1. Na6CSe (R-3m): AM05 formation energy 0.18 eV/atom
2. Mn₂PtGa (Pmmm), -1% uniaxial deformation along [010]: GGA-PBEsol longest distance from Mn to its first shell of neighbours 2.756 Å, mean transverse strain 0.378 %
3. In₃AlP₂As₂ (Pmm2), biaxially strained by +3% in the (001) plane, cell otherwise fixed: PET-OMat-S (machine-learned potential) energy relative to the unstrained cell 17.64 meV/atom, mean in-plane stress, positive in tension 3.369 GPa
4. Ti2NbVSi4 (Pmmm), +1.5% biaxial strain in the (001) plane: r2SCAN meta-GGA density of states within about 0.2 eV of the Fermi level 0.534 states/eV per atom